Computed values

hybrid DFT (HSE06) predicts that LiInS2 (I41/amd) has a theoretical energy band gap of 1.9 eV. As measured, LiInS2 (Pna21) has a band gap of 3.56 eV (298 K). DFT (r2SCAN) predicts that rhombohedral Cs2W6Br3Cl11 (No. 146) has a modulus of rigidity (G) of 3 GPa and a Young's modulus of elasticity of 8 GPa. DFT (r2SCAN) gives BaNdNbVO6 (P-421m) (remark: 4f moments left out) a highest magnetic moment on any atom of 1.64 μ_B, a μ0M of 0.00 T, a Fermi-level spin polarization magnitude of 0.00 % and an energy of the lowest non-ferromagnetic order relative to the ferromagnetic state of -66 meV per magnetic atom. G0W0@r2SCAN, with spin-orbit coupling where it matters, averaged at 300 K, over all directions predicts that W7Te12S14 (P3) (start: r²SCAN, carriers: holes) has an avg. mh* at the G0W0 level of 0.88 m_e. DFT (r2SCAN) gives rhombohedral RbSn16Si3Sb3 (No. 160) a ΔHf of 0.1 eV atom⁻¹. hybrid DFT (HSE06) predicts that trigonal Ag2SnCl6 (No. 162) has a theoretical energy band gap of 1.6 eV. r2SCAN+D4, with independent particles gives diyttrium carbide electride an imaginary part of the film's refractive index at 248 nm of 1.30 and a 248 nm refractive index (RI) of the film of 1.86. DFT (PBEsol) predicts that C15 ZrCr2 (No. 227) has a density of 7.40 g/cm^3, an energy above the convex hull of competing phases of -37 meV/atom and a DOS at the Fermi level of 0.60 per eV per atom. In the lab, ZrCr2 (phase not stated) shows a density of 6.8 g/cm³.